Computed values

| compound | system | theory | remark | result |
|---|---|---|---|---|
| amorphous InGaZnO4 quenched at 3 K/ps | Zn atom (bonded to 4 O; to 5 O without the defect; 3.50 Å from the defect) at an O vacancy holding two H (charge 0; as two H on metals; the missing O was bonded to 1 In, 1 Ga and 1 Zn; nearest metals Zn at 2.1 Å, In at 2.1 Å, Zn at 2.7 Å, Ga at 3.0 Å and Ga at 3.1 Å) | HSE06 on r2SCAN geometries | such values missed their lab check; a learned potential made the glass | ⁶⁷Zn NQCC (C_Q) 13.6 MHz |
| breakdown of CH2OH already adsorbed on rhodium (111) into CH2* and OH* | - | RPBE//rev-vdW-DF2 | - | forward activation barrier from the adsorbed reactant 1.05 eV |
| reaction ScBr3(g) + SiH3N(CH3)2(g) → Sc(N(CH3)2)Br2(g) + SiH3Br(g) (ligand exchange) | - | collision-limit rate theory on ωB97M-V//ωB97X-D3(BJ) | not checked against measurements; no saddle was found, and the real rate may be far lower; the pair may be trapped as a complex | log10 of the upper-bound bimolecular rate constant in cm³/(molecule·s) at 100 °C (high-pressure limit) -15.4; log10 of the upper-bound bimolecular rate constant in cm³/(molecule·s) at 200 °C (high-pressure limit) -14.2; log10 of the upper-bound bimolecular rate constant in cm³/(molecule·s) at 300 °C (high-pressure limit) -13.4; log10 of the upper-bound bimolecular rate constant in cm³/(molecule·s) at 400 °C (high-pressure limit) -12.8 |
| Al doping on the Hf site in an amorphous HfO2 capacitor stack with Ru(0001) electrodes on both sides | in a-HfO2, 8.5 Å from the outermost atomic plane of the electrode at interface 1, coordinated by 7 O, 10.5×10¹³ cm⁻² | r2SCAN | one site in one model; the defect moves or rebonds away from this site | charge state q(E_F = E_F,electrode) -1 e; Bader electrons gained by the electrode from the defect -0.38; net Bader charge of the Al atom 2.58 e; shortest bond length of the Al atom, to O 1.84 Å |
| aqueous conversion of [WO(OH)4(H2O)]⁻ (distorted octahedral, doublet) to [WO(OH)4]⁻ (square pyramidal, doublet) | liquid water as the balancing species | ωB97M-V/SMD//B3LYP-D4 with no outer waters | not checked against measurements | ΔG° at 25 °C -15.8 kJ/mol |
| tetragonal zirconia | Pt_Zr center, Δμ_i = 0 for all elements, relative to the elemental phases | rev-vdW-DF2 with HSE06 band edges | not checked against measurements | formation energy with the Fermi level at midgap 10.46 eV; thermodynamically stable charge state at E_F = E_VBM + E_g/2 0.00 e |
| amorphous In-Ga-Zn-O (In:Ga:Zn = 1:3:6) | Ga atom (neighbours O at 1.81, 1.85, 1.90 and 1.92 Å; nearest metal In at 2.91 Å; 2.73 Å from the defect) at interstitial H (charge 0; as H on metal; nearest metals Zn at 1.8 Å, Zn at 2.4 Å, Ga at 2.7 Å, Ga at 2.8 Å and In at 3.3 Å) | r2SCAN | a learned potential made the glass; the structure isn't a minimum in HSE06; this method's Ga and In couplings were 30 to 70% too small in two measured radicals; the isotropic part lacks core polarization; this form is never the stable one in HSE06 | A_iso(⁶⁹Ga) -22.1 MHz; ⁶⁹Ga hyperfine tensor eigenvalue closest to zero -21.6 MHz; ⁶⁹Ga hyperfine principal value (intermediate in magnitude) -22.0 MHz; largest-magnitude principal component of the gallium-69 hyperfine interaction -22.6 MHz |
| Sb in place of one Rh atom 4.3 Å below the Al/Rh-terminated RhAl(110) surface | - | r2SCAN+rVV10 on rescaled rev-vdW-DF2 geometries | the same calculation in rev-vdW-DF2 missed its lab check on pure metals | substitution energy of Sb for Rh (Sb referenced to gas-phase SbH3 minus 3/2 H2, Rh to solid Rh) 4.04 eV |
| 4H-SiC(0001) with each outermost Si atom capped by a single OH | reaction O-H* + SiMe3(NMe2) → O-SiMe3* + HNMe2 (SiMe3(NMe2) = (dimethylamino)trimethylsilane), slab cell with a surface area of 0.98 nm² | optB88-vdW//r2SCAN+rVV10 | not checked against measurements; on the hexagonally stacked one of this polytype's two terraces | reaction energy before product desorption, relative to the separated reactants -0.90 eV; net reaction energy with reactants and products at infinite separation -0.43 eV; ΔE_des (gaseous product) 0.47 eV |
| O2 interstitial in amorphous In-Zn oxide with a cation ratio of In:Zn = 1:2 | at a site beside a void where it rests at charge 0 as a triplet O2 molecule, with O bonded to no metal, and O bonded to Zn at 2.34 Å, Zn at 2.44 Å | r2SCAN | a learned potential made the glass; not checked against measurements, and a related check on crystals missed; one site in one model; in a larger cell the conduction band may take its electrons | double acceptor level (-/2-) below E_c 0.09 eV |
| the gas-phase dissociative ionization e⁻ + AlFI2 → AlFI + I⁺ + 2 e⁻ | - | B2GP-PLYP-D3(BJ)//ωB97X-D3(BJ) | not checked against measurements | 0 K thermochemical limit for the reaction 13.65 eV |
| NiAl (CsCl prototype) with Ni replaced by Al at the asymmetric Σ27 (1 -4 1)//(-11 -4 5) 35.4° grain boundary | most stable configuration found, antisite areal density 7.66 nm⁻² | r2SCAN + Landauer transport | this method missed its lab check on pure metals' clean boundaries; may depend on the cell's size | resistance-area product 1.24 fΩ m²; ⟨R⟩ for electrons impinging from the (1 -4 1) grain 55.2 %; ⟨R⟩ for electrons impinging from the (-11 -4 5) grain 56.3 %; Landauer conductance per unit cross-sectional area 0.4501 ×10¹⁵ S/m² |